DFT results

| Compound | Symmetry | Case | Method | Remark | Magnon bandwidth by linear response [meV] |
|---|---|---|---|---|---|
| Fe2Co3Ca3O12 | #230 | transition: Curie | r2SCAN+U linear response | probably too high | 215 |